DFT results

Na2SbTe4Y (P2/m) was studied in DFT-LDA, where its hole effective mass mh* harmonically averaged over directions equals 0.295 m_0.

Within HSE06+D3(BJ), V2Sn3S6Se4 (P3m1) is found to have a net spin moment of 0.14 Bohr magnetons per atom.

SrCu2O3 (Cmmm) (+1.5% uniaxial strain along [001]) was studied in PBEsol+DMFT, where its largest local d moment surviving at long times in the paramagnet equals 0.795 Bohr magnetons and its largest instantaneous d-electron local moment equals 0.921 Bohr magnetons.

LiNbS2 (P-6m2) was studied in GGA-PBEsol, where its CBM effective mass equals 0.46 m_0.

Within DFT-LDA, S6Se2Ti3V (P3m1) (remark: doubtful: it includes the strain energy of another functional's geometry) is found to have a formation enthalpy of -1.13 eV atom⁻¹.

Within HSE06 hybrid DFT, Mg2ScSbO6 (R3) is found to have a mean atomic volume of 11.0 A^3/atom.

Within mBJ, O4SiSn (P312) (+3% (0001) biaxial strain, out-of-plane dimension fixed) (remark: doubtful) is found to have a hole effective mass mh* harmonically averaged over directions of 5.601 m_0.

Within rVV10, C7H5BrO2 (P21) is found to have a formation enthalpy of -0.30 eV atom⁻¹.